Within PET-MAD-S 1.6 (machine-learned potential), CsY2TlSe4 (P-6m2) (uniaxially strained by +0.5% along [0001]) is found to have an energy difference ΔE with respect to the unstrained lattice of 0.143 meV per atom and a uniaxial stress σ (positive in tension) of 0.297 GPa. Al5As4Sb (R3m) was studied in GGA-PBEsol, where its hole effective mass (harmonic mean over directions) equals 0.269 m_0, its G_Hill equals 36.68 GPa, its Hill-averaged Young's modulus equals 93.11 GPa, its single-crystal elastic constant C11 equals 122.5 GPa and its single-crystal elastic constant C12 equals 42.20 GPa. Within SevenNet-0 (machine-learned potential), TaNb3CN3 (P3m1) is found to have a compression modulus of 219 GPa. Within PET-OMAD-S (machine-learned potential), ZrTi2AgN (P4/mmm) (+1% uniaxial strain along [110]) is found to have an atomic volume of 15 Å³ per atom. MoRh2 (Cmcm) was studied in r²SCAN, where its density of states within about 0.2 eV of the Fermi energy equals 0.827 states/eV per atom, its Drude plasma energy ħω_p averaged over directions equals 4.891 eV and its direction-averaged ρλ equals 8.895 10⁻¹⁶ Ω m². Within LAK, FeAlGe (P4/nmm) (+2.25% shear strain between [110] and [001]) is found to have a density of states within about 0.2 eV of the Fermi energy of 0.486 states/eV per atom. Within r²SCAN, NbPdGe (P-6m2) is found to have a phonon contribution to the basal-plane electrical resistivity at room temperature of 53.05 micro-ohm cm, a c-axis ρe-ph at room temperature of 45.33 micro-ohm cm, an electron-phonon interaction constant lambda of 0.789 and an electronic mean free path at room temperature of 2.691 nm. Within HSE, InGa2Al2Sb5 (I-4m2) is found to have a calculated minimum direct band gap of 0.997 eV.